When H$_{3}$PO$_{4}$-facilitated water attack on cluster-modeled SiO$_{2}$ (Si(OH)$_{3}$-OSi(OH)$_{3}$) with Si-O bond rupture in an aqueous medium (3 additional explicit H₂O, etchant at 1 mol L⁻¹, associative reaction path) is calculated with r2SCAN-D4/SMD//B3LYP-D4 (remark: this method missed its lab check; a structure keeps a stray imaginary mode), the second-intermediate free energy referenced to the free reactants (adduct, 25 °C) is 71.4 kJ/mol. When the aqueous cleavage of the Si-N bond of SiH-NH at a corner of the cage Si4(NH)6, whose other corners bear H (a cluster model of silicon nitride) by acid hydrolysis with H3O⁺ (3 additional explicit H₂O, etchant at 1 mol L⁻¹, associative reaction path) is calculated with PBE0-D3(BJ)/SMD//B3LYP-D4 (remark: this method missed its lab check; a structure keeps a stray imaginary mode), the second-intermediate free energy referenced to the free reactants (adduct, 25 °C) is -31.0 kJ/mol. We ran ωB97M-V/C-PCM//B3LYP-D4 on the aqueous cleavage of the Si-Ge bond of Si(OSiH3)3-GeH3 (a cluster model of SiGe under its native oxide) by HF (3 further explicit waters, etchant at 1 mol/L, associative path) (remark: this method missed its lab check; a structure keeps a stray imaginary mode) and found that its G$_{rel}$ of intermediate 2 after bond scission and attachment of a new group to the center (25 °C, reference: separated reactants) is 45.9 kJ/mol.